Computed values

MACE-MPA-0 (machine-learned potential) predicts that a neutral Al vacancy (next to 4 Rh and 4 Ru) in Ru2RhAl3 (P4/mmm) (24-atom cell, from the pure elements) has a formation enthalpy of 3.91 eV.

DFT-r2SCAN predicts that trigonal Zn$_{2}$LaSrSi$_{2}$(11-20) surface (P-3m1) (10.5 Å thin film) has a work function of 3.41 eV.

DFT-HSE06 gives the (010) surface of Mg2ZnTe3 (Cc) (13.4 Å film) a surface energy σ of 0.30 J/m².

DFT-PBEsol gives Bi2OSF2 (Pmc21) a unit-cell edge length a of 3.757 angstrom, a lattice parameter b of 7.688 angstrom, a c of 7.072 angstrom, a ρ of 8.195 g/cm³, a mean nearest-neighbour distance of 2.379 angstrom and a minimum atomic pair distance r$_{min}$ of 2.213 angstrom.

DFT-HSE06 predicts that monoclinic Zn$_{2}$Si$_{2}$AsP$_{3}$ (C2) has a ΔE$_{mix}$ vs. I-42d ZnSiP$_{2}$ and I-42d ZnSiAs$_{2}$ of 4.265 meV atom⁻¹.

DFT-r2SCAN gives As substituting for V in alpha-V2O5 (Pmmn) (1 in 8) a unit-cell edge length a of 3.515 angstrom, a lattice parameter b of 11.53 angstrom and a ⟨d$_{NN}$⟩ (dopant site, 5-fold coordination) of 1.798 angstrom.

PBEsol+DMFT gives MoWCoNi4Cu (I4mm) a largest long-lived d-shell local moment in the paramagnetic state of 1.027 Bohr magnetons, a largest equal-time local magnetic moment of any d shell of 2.037 Bohr magnetons and a mass enhancement factor of 1.416.

DFT-r2SCAN gives the Vac$_{\mathrm{O}}$[0] defect (next to 3 Mg and 1 Pd) in orthorhombic PdMg$_{2}$O$_{4}$ (Imma) (56 atoms per supercell) an average displacement of first-nearest-neighbor atoms away from the defect site of 0.083 angstrom and a maximum host-atom displacement of 0.251 angstrom.

HSE06+D3 gives a nanosheet of orthorhombic AuHS (Aem2) (1L) a cleavage energy of 0.33 J/m².

DFT-r2SCAN predicts that MnFeNi2 (R3m) (remark: doubtful) has a Hill-averaged shear modulus G$_{H}$ of 66.77 GPa, a Young's modulus E in the Hill approximation of 176.5 GPa, an elastic stiffness c11 of 276.8 GPa, an elastic stiffness c12 of 114.6 GPa, an elastic stiffness c13 of 92.00 GPa and an elastic stiffness c33 of 337.4 GPa.

HISS predicts that triclinic AuPb$_{2}$I$_{7}$(100) surface (P-1) (17.3 Å thin film) has a calculated minimum direct band gap of 1.891 eV.

DFT-HSE06 predicts that Mg3PdAl3Ge2 (P-62m) has a density of states within about 0.4 eV of the Fermi energy of 0.190 states/eV per atom.